GaZnAu2La (I-4m2), lattice parameters set to SrAu2ZnGa values / optB86b-vdW / density of states within about 0.2 eV of the Fermi energy 0.662 states/eV per atom
MgNa2Cl4 (Cmmm) / WC / volume per atom 24.3 Å3/atom
Sb2S2Se (R-3m) / RPA@r2SCAN / formation energy per atom -0.25 eV per atom
PbSr3S4 (Pm-3m) / DFT (PBEsol) / formation energy per atom -1.79 eV per atom
NbNaCs2Se4 (I-42m) / DFT (PBEsol) / softest optical mode frequency at q = 0 (negative if unstable) 32.98 cm-1 / one-third of the trace of the high-frequency dielectric tensor 4.691 / static refractive index n(0) averaged over directions 2.166
Ru4NbTa3 (Imm2) / DFT (PBEsol) / density of states within about 0.4 eV of the Fermi energy 0.867 states/eV per atom / Voigt–Reuss–Hill shear modulus 62.98 GPa / VRH-averaged elastic modulus E 175.2 GPa / highest zone-center phonon frequency of the computed cell 236.3 cm-1 / alloy formation enthalpy from the Cmmm parent compounds TaRu and NbRu -0.093 meV atom⁻¹ / VRH Poisson's ratio 0.391
ZnMg3Se4 (R-3m) / HISS+SOC / calculated direct band gap 2.494 eV / mh* (harmonic average over directions) 0.734 m_e
Cs2RuBr6 (Fm-3m) / vdW-DF2 / magnetization M 0.22 μ_B/atom